DFT results

Task: estimate the DFT (PBEsol) result for rock-salt CaSe.
Answer: V/N 25.4 Å³/atom

Q: What does MACE-MPA-0 (machine-learned potential) give for RhNi4 [I4/mmm]?
A: The V/N is 11.7 Å³/atom.

Task: estimate the PET-OMat-S (machine-learned potential) result for CdAlSbS [R3m].
Answer: V/N 28.1 Å³/atom

Q: What does PET-OMat-S (machine-learned potential) give for Ag2CdGeSeTe3 [Ama2]?
A: The V/N is 31.7 Å³/atom.

Task: estimate the DFT (PBEsol) result for Al₂Hf₆N [Fm-3m].
Answer: V/N 18.2 Å³/atom

Q: What does rigid-ion Morse (force field) give for Ba₅O₈SrZr [Immm]?
A: The V/N is 20.5 Å³/atom.

Q: What does r2SCAN meta-GGA give for orthorhombic perovskite CaCrO₃ (remark: not the ground state)?
A: The V/N is 10.5 Å³/atom.

Task: estimate the HSE06 hybrid DFT result for CFe₂GeSc [Cmcm] (remark: doubtful).
Answer: V/N 13.6 Å³/atom